Intact adsorbed Ti(NMe2)4 on clean (10-10)-oriented GaN surface (surface coverage 1.01 nm⁻²) was studied in r2SCAN on r2SCAN+rVV10 geometries (remark: partly dissociated, with a bond stretched by over 18%), where its vacuum level with the adsorbate relative to that of the adsorbate-free surface equals -1.46 eV.
The band of the wag of CH2 bonded to C and N (2 modes per cell) at the reacting site after the step O-H* + SiMe3(NC4H8) → O-SiMe2(NC4H8)* + CH4 on α-cristobalite SiO2(101) surface with 4.9 single silanol groups per nm² (lateral cell size 1.6 nm²) was studied in r2SCAN+rVV10 (remark: the product may have lower forms), where its fraction of the band's vibrational character from the assigned motion equals 67 %.
Within ωB97M-V/C-PCM//B3LYP-D4, the aqueous cleavage of the Ti-O bond of Ti(OH)3-OTi(OH)3 (a cluster model of TiO2) by HF2⁻ (3 further explicit waters, etchant at 1 mol/L, a path on which the metal first binds the new group) (remark: this method missed its lab check; the metal has fewer neighbors than in many solids, so may react far more easily than its film; the metal may hold too few waters; ωB97M-V's barriers on metals are below measured ones; forms with a further bridge, which can be much lower, were left out) is found to have an effective activation Gibbs energy at 25 °C (maximum rise above the lowest preceding minimum, reactants included) of 29.1 kJ mol⁻¹ and a log10 of the pseudo-first-order Eyring rate constant per bond in s⁻¹ at 25 °C and 1 mol/L etchant of 7.7.
HBr on Br-precovered Mo(321) (6.3 Br/nm²) (simulation cell of 1.11 nm² in the surface plane) was studied in RPBE//rev-vdW-DF2 (remark: the same calculation in rev-vdW-DF2 missed its lab check on clean surfaces; it binds differently on the clean surface), where its change in adsorption energy relative to the clean surface (positive = weaker binding) equals 0.26 eV.
the reaction Al(N(CH3)2)3* → Al(N(CH3)2)2* + N(CH3)2* on Al-terminated D023-ZrAl3(110) was studied in optB88-vdW//rev-vdW-DF2 (remark: this method puts whole depositions too far uphill), where its reaction energy at infinite separation of the adsorbed species equals -0.65 eV.
An In atom (with a share of the trapped electrons; neighbours O at 2.12, 2.19, 2.19, 2.32 and 2.34 Å; nearest metal In at 2.87 Å; 2.07 Å from the defect) at an O vacancy holding one H (charge -1; as H on metal; the missing O was bonded to 3 In; nearest metals In at 1.8 Å, In at 2.1 Å, In at 2.7 Å, In at 3.5 Å and In at 3.6 Å) in a-InZnO (In:Zn = 2:1) was studied in r²SCAN (remark: such values missed their lab check, which had only other elements; a learned potential made the glass; it may ionize in a larger cell; metals trap two of the electrons, and in HSE06 such forms are almost never as stable as charge +1), where its quadrupole coupling constant C_Q of ¹¹⁵In equals 164 MHz and its electric-field-gradient (EFG) asymmetry η equals 0.64.
The reaction Al-O + HF → Al-F + H-O of one molecule with one Al-O bond in amorphous-phase MgAl2O4 (at one 1.77 Å bond picked as typical, with the attacked Al bonded to 4 O, and the leaving O to 1 Al and 3 Mg at angles of 104°, 115° and 128° to the bond, before the molecule comes) was studied in r2SCAN+rVV10 (remark: a learned potential made the glass), where its q_Bader(attacked Al) equals 2.47 e and its Bader charge of the leaving oxygen equals -1.65 e.
The reaction Si-C + HBr → Si-Br + H-C of one molecule with one Si-C bond in H-free amorphous silicon oxycarbide with 9 at.% C (Si42C10O64 model) (at one 1.89 Å bond picked as typical, with the attacked Si bonded to 3 O and 1 C, and the leaving C to 4 Si at angles of 107°, 114° and 117° to the bond, before the molecule comes) was studied in r2SCAN+rVV10 (remark: the glass is a bond-switching model), where its q_Bader(attacked Si) equals 3.14 e and its Bader charge of the leaving carbon equals -2.74 e.